Calculations on MnPt6Si [P4/mmm, tetragonal] with GGA-PBEsol (remark: not the ground state) yield a mass density of 17.99 g/cc, a mean nearest-neighbour distance of 2.721 angstrom, a lattice parameter a of 3.869 angstrom, a unit-cell edge length c of 7.729 angstrom and an average Mn-site bond length (12 nearest neighbors) of 2.747 angstrom. Calculations on Hf3SSe5 [R3, rhombohedral] (-1% biaxial strain in the (0001) plane) with LDA yield an electron band mass of 0.41 m0. Calculations on Ta5HfN6 [P-62m, hexagonal] with optB88-vdW yield an electronic density of states near the Fermi level (within about 0.4 eV) of 0.137 states/eV per atom. With LDA, we obtain for InGaAlAs3 [P3m1, trigonal] a mean atomic volume of 24 Å³/atom. With r²SCAN, we obtain for InScN2 [Cm, monoclinic] an electron band mass of 0.32 m0. With GGA-PBEsol, we obtain for Ag3Cu3SnSb [Pmm2] an E_form of 0.1 eV per atom. Calculations on NaCl-type columbium carbide with GGA-PBEsol yield an electronic DOS g(EF) of 0.357 states/eV per atom and a ⟨vF⟩ of 8.227 10⁵ m/s. With PET-OMAD-S (machine-learned potential), we obtain for MoNb2CN2 [P3m1, trigonal] a K0 of 277 GPa. Calculations on Cu [Im-3m] (at 9 GPa) with rSCAN (remark: doubtful: it includes the strain energy of another functional's geometry) yield an enthalpy relative to hcp of 28.56 meV atom⁻¹. With r²SCAN+rVV10, we obtain for SnCd2F6 [Cmmm, orthorhombic] (remark: doubtful: it includes the strain energy of another functional's geometry) a relative energy vs. I4/mmm ordering of -1.509 meV atom⁻¹. With PBE+U, we obtain for Cr2Mn2O7 [Fdd2, orthorhombic] a total magnetic moment per atom of 1.1 Bohr magnetons per atom. With PET-OMat-S (machine-learned potential), we obtain for Li2InCd [Fm-3m, cubic] (at 2 GPa) a VRH shear modulus G of 22.45 GPa, an aggregate Young's modulus Y (VRH) of 56.51 GPa, an elastic modulus C11 of 49.36 GPa, an elastic modulus C12 of 33.83 GPa, an elastic modulus C44 of 44.07 GPa and a Voigt-Reuss-Hill Poisson ratio ν_VRH of 0.259.